Calculated properties

| Compound | System | Method | Surface interlayer relaxation Δd_12/d_0 (negative for contraction) [%] |
|---|---|---|---|
| Al-terminated L12 Al3Sc(100) with a flat, clean surface | 134 Å² surface cell | DFT (r2SCAN) | 1.4 |
| fcc Rh(100) with a flat, clean surface | primitive surface cell | DFT (r2SCAN) | -4.2 |